First-principles data

Q: What does r2SCAN give for Cd on the Co site (Cd_Co) in Co3Si (P63/mmc) (1/18 substitution)?
A: The unit-cell parameter a is 4.966 Å, the lattice parameter c is 3.961 Å, the ⟨dNN⟩ (dopant site, 12-fold coordination) is 2.553 Å and the volumetric strain based on volume per atom is 4.012 %.

Task: estimate the PBEsol result for Zr5VRu4 (P4/mmm) (remark: not the ground state; doubtful).
Answer: unit-cell parameter a 3.225 Å, lattice parameter c 16.35 Å, mass density 8.902 g/cm^3, average distance from each atom to its closest neighbor 2.797 Å and smallest interatomic separation 2.782 Å